Computed values

[r2SCAN on HSE06 geometries] periclase (magnesium oxide), Mg vacancy complexed with a substitutional F impurity at the O site, charge 0, spin 1/2, about C4v symmetry, nucleus: Mg with 6 O at 2.01 to 2.23 Å, 2.23 Å from the atom with the most spin (remark: HSE06, which gave the structure, may spread the hole too far): quadrupole coupling eQVzz/h of ²⁵Mg = 4.16 MHz, net spin on the atom (in its Voronoi cell) = 0.005 electrons